- Ru3La2Ge5 (010) surface [Ibam]: RPBE RPBE-calculated adsorption energy E_ads for CO -1.20 eV
- PbAgEr [P-62m]: RPBE RPBE-calculated adsorption energy E_ads for CO -1.02 eV
- zinc-blende InSb [F-43m], (110) surface: RPBE (remark: relaxed again to a volume 9% larger than its try's) RPBE-calculated adsorption energy E_ads for CO -0.04 eV, RPBE-calculated adsorption energy E_ads for COOH 0.60 eV, E_ads(CO) − E_ads(COOH) (RPBE) -0.64 eV
- Rh5La2B4 (010) surface [Fmmm]: RPBE RPBE-calculated adsorption energy E_ads for CO -2.143 eV
- Ga3Cu2Ho3 (010) surface [Cmcm]: RPBE RPBE-calculated adsorption energy E_ads for CO -1.17 eV
- HfSc5N5 (010) surface [C2/m]: RPBE RPBE-calculated adsorption energy E_ads for CO -2.75 eV
- AlPt2 [Pnma]: RPBE (remark: −1.57 eV on another face) RPBE-calculated adsorption energy E_ads for CO -1.26 eV
- Al3Hf3N (111) surface [Fd-3m]: RPBE RPBE-calculated adsorption energy E_ads for CO -1.86 eV
- CuRh3La2 (0001) surface [R-3m]: RPBE RPBE-calculated adsorption energy E_ads for CO -2.60 eV
- GaRh3La2 (0001) surface [R-3m]: RPBE RPBE-calculated adsorption energy E_ads for CO -2.21 eV
- HgAuPd2 (110) surface [Fm-3m]: RPBE RPBE-calculated adsorption energy E_ads for CO -0.88 eV, RPBE-calculated adsorption energy E_ads for COOH -0.01 eV, E_ads(CO) − E_ads(COOH) (RPBE) -0.88 eV
- Ag2CuSc4 (001) surface [I4/mmm]: RPBE RPBE-calculated adsorption energy E_ads for CO -3.17 eV